Computed values

DFT-r2SCAN gives N-doped Σ7 (321)[1̄11] symmetric tilt grain boundary in bcc Mo (one solute atom per 0.93 nm²) (remark: not checked against measurements) a solute segregation energy at the fracture surface, lowest-energy site of both surfaces, relative to an interstitial site in bulk Mo (negative means attraction to the surface) of -2.34 eV.